bare Ru(0001) as against amorphous HfO2 with 6.7 × 10¹⁴ OH/cm², initial uptake of HfCl4 after the inhibitor N,N-dimethylaniline (100 Pa; a layer with a one-molecule gap in each cell wherever it stays), precursor gas at 10 Pa
functional: transition-state theory on rev-vdW-DF2//r²SCAN+rVV10 (no better than guessing on published processes)
remark: this method missed its lab check on sticking probabilities; first steps on ideal surfaces, not a film's selectivity; one patch of a glass that a learned potential made; this approach missed its lab check on selectivity; uptake on HfO2 may be too high; uptake on Ru(0001) may be too high
log10 of the ratio of the uptake rate on Ru(0001) to that on HfO2 at 150 °C: 0.0
log10 of the ratio of the uptake rate on Ru(0001) to that on HfO2 at 250 °C: 0.0
log10 of the ratio of the uptake rate on Ru(0001) to that on HfO2 at 350 °C: 0.0